{"formula": "TaRuN2", "sg": "Pmm2", "xc": "HSE06", "density of electronic states g(E) within roughly 0.2 eV on either side of the Fermi level [states/eV per atom]": 0.257, "average vF [10⁵ m/s]": 5.314}
{"formula": "Pb4Cd2Se5Te", "sg": "P-3m1", "xc": "WC", "volume per atom [A^3/atom]": 27}
{"formula": "Mn3B4", "sg": "Immm", "xc": "r2SCAN+rVV10", "ΔEf [eV/atom]": -0.4, "measured": "formation enthalpy -236.4 kJ/mol (orthorhombic, 298 K)"}
{"formula": "Mo2ZrS3Te3", "sg": "P3m1", "xc": "rVV10", "remark": "without LO-TO splitting", "highest-frequency Γ mode without LO–TO splitting [cm⁻¹]": 343}
{"formula": "TaPt2", "sg": "Cmcm", "case": "+1.5% uniaxial strain along [100]", "xc": "r2SCAN", "density of electronic states g(E) within roughly 0.2 eV on either side of the Fermi level [states/eV per atom]": 0.358, "strain energy [meV per atom]": 3.774, "uniaxial stress σ (positive in tension) [GPa]": 4.956}
{"formula": "HfPtCu2", "sg": "P4/mmm", "xc": "r2SCAN", "wavenumber of the lowest-lying optical phonon at the Brillouin zone centre (negative if imaginary) [cm⁻¹]": 83.34}
{"formula": "Zr4Sc2C3", "sg": "C2/m", "xc": "PET-MAD-S 1.6 (machine-learned potential)", "remark": "without LO-TO splitting", "highest-frequency Γ mode without LO–TO splitting [cm⁻¹]": 546}
{"formula": "TiGe", "sg": "Imm2", "case": "on the lattice of SnGe", "xc": "r2SCAN", "⟨dNN⟩ [Å]": 2.521, "⟨d⟩ from the Ti site to its 4 NNs [Å]": 2.675}